Computed values

Au3Cu2 in No. 71 was studied in PBEsol, where its formation energy equals 0.0 eV/atom.

CdAl4Sb4Te in R3m was studied in LDA, where its formation energy equals -0.2 eV/atom.

Within r2SCAN, CdZnSSe in No. 160 is found to have a formation energy of -0.8 eV/atom.

Within HSE06, Hf3ON in No. 160 (remark: doubtful: it includes the strain energy of another functional's geometry) is found to have a formation energy of -1.7 eV/atom.

IrNiCuAl in No. 216 was studied in r2SCAN+rVV10, where its formation energy equals -0.4 eV/atom.

Ti2VSi2Ge in Cmmm was studied in HSE06 (remark: doubtful: it includes the strain energy of another functional's geometry), where its formation energy equals -0.5 eV/atom.

Within r2SCAN, MgCd2ZnSSe3 in No. 6 is found to have a formation energy of -1.0 eV/atom.

InGa2AlSb4 in C2/m was studied in vdW-DF-C09, where its formation energy equals 0.0 eV/atom.

Ti3TaC2 in No. 166 was studied in HSE06, where its formation energy equals -0.7 eV/atom.

Within PET-OMat-S (machine-learned potential), HfNb2Pt in No. 131 is found to have a formation energy of -0.5 eV/atom.

La2Zn2Sn in No. 71 was studied in optB88-vdW (remark: doubtful: it includes the strain energy of another functional's geometry), where its formation energy equals -0.5 eV/atom.

Cu2In2SSe3 in No. 5 was studied in r2SCAN, where its formation energy equals -0.6 eV/atom.

BiGaO3 in No. 8 was studied in LDA (remark: doubtful: it includes the strain energy of another functional's geometry), where its formation energy equals -1.9 eV/atom.

Ca2AlGaSb2O10 in C2 was studied in r2SCAN, where its formation energy equals -2.5 eV/atom.

CaAg5Si in No. 123 was studied in SevenNet-l3i5 (machine-learned potential), where its formation energy equals 0.0 eV/atom.

Within LDA, Mg2CuSn in P4/mmm is found to have a formation energy of -0.1 eV/atom.

Within WC, LaAu2Pb2 in No. 139 is found to have a formation energy of -0.3 eV/atom.

LaTa2Ru3 in No. 123 was studied in LAK, where its formation energy equals -0.4 eV/atom.

SnCSi3 in No. 8 was studied in TM (remark: doubtful: it includes the strain energy of another functional's geometry), where its formation energy equals 0.3 eV/atom.

Ge5SSe2Te2 in No. 166 was studied in r2SCAN, where its formation energy equals -0.1 eV/atom.

Within PBEsol, Cd4SSe3 in No. 156 is found to have a formation energy of -0.6 eV/atom.

Within PBEsol, HfTi2SiC4 in P3m1 is found to have a formation energy of -0.2 eV/atom.

TiPtAu in I4mm was studied in r2SCAN, where its formation energy equals -0.8 eV/atom.

Na2ScBO4 in I-4 was studied in SevenNet-0 (machine-learned potential), where its formation energy equals -2.5 eV/atom.

HfPt5 in Cmmm was studied in SCAN+rVV10, where its formation energy equals -0.9 eV/atom.

SnGe6C in No. 160 was studied in GAM, where its formation energy equals 0.3 eV/atom.

KAgCl2 in No. 166 was studied in r2SCAN, where its formation energy equals -1.3 eV/atom.

YZrNi4Al2 in No. 187 was studied in r2SCAN+rVV10, where its formation energy equals -0.6 eV/atom.

Within PBEsol, BaCdGa in No. 194 is found to have a formation energy of -0.3 eV/atom.

Within PET-OMat-S (machine-learned potential), In3Al2N3P2 in R3m is found to have a formation energy of -0.3 eV/atom.

Zr3PtNi2Zn3 in No. 189 was studied in PBEsol, where its formation energy equals -0.6 eV/atom.

CsC2O2 in No. 12 was studied in OFR2, where its formation energy equals -1.1 eV/atom.